We ran DFT (PBEsol) on Co2AgAu in P-6m2 (uniaxial strain ∥ [1-100]: +0.75%) and found that its calculated VBM–CBM gap is 0.0 eV. We ran DFT (PBEsol) on Ag2CuSn in Pmm2 (ε_biax = +1.6% in the (001) plane) (remark: doubtful) and found that its strain energy is 2.882 meV per atom. When Co3B (amorphous) is measured, the Young's modulus is 176.5 GPa (293 K). We ran PET-OMat-S (machine-learned potential) on Co3B (tricobalt boride) in P-3m1 and found that its isotropic shear modulus μ (Hill approximation) is 62.73 GPa, its VRH Young's modulus is 170.0 GPa, its C11 is 241.4 GPa, its C12 is 131.0 GPa, its C13 is 190.9 GPa and its C33 is 339.4 GPa. We ran DFT (PBEsol) on In2AlAsSb2 in P3m1 (P = 6 GPa) (remark: without LO-TO splitting) and found that its maximum zone-center phonon frequency (no LO-TO splitting) is 379 cm^-1. When antifluorite magnesium plumbide (ε_biax = -0.75% in the (001) plane) is calculated with PET-OMat-S (machine-learned potential), the strain energy is 0.558 meV per atom and the ⟨σ_∥⟩ (tension positive) is -0.425 GPa. When CdSn5O6 in Cm is calculated with MACE-MPA-0+D3(BJ) (machine-learned potential), the isotropic shear modulus μ (Hill approximation) is 16.57 GPa, the VRH Young's modulus is 44.72 GPa and the ν_VRH is 0.350. When SnPtTe4 in P2/m is calculated with rev-vdW-DF2, the density of electronic states g(E) within roughly 0.2 eV on either side of the Fermi level is 0.360 states/eV per atom. We ran HSE06@PBE on AlGaN2 in Cm and found that its calculated VBM–CBM gap is 4.3 eV. We ran DFT (LDA) on Ge4STe3 in Pm (ε_biax = +1.5% in the (001) plane) (remark: doubtful: the k-points may have missed a band edge, or a crossing of bands) and found that its calculated VBM–CBM gap is 0.4 eV. When MgZnSe2 in P3m1 is calculated with DFT (LDA), the hole conductivity effective mass (directional harmonic mean) is 0.305 m0. We ran DFT (PBEsol) on CsAgCl2 in Cmcm and found that its ΔH_f is -1.2 eV per atom. When ZrNbO4 in P4/mmm is calculated with MACE-MPA-0 (machine-learned potential), the average volume per atom is 11 Å3/atom.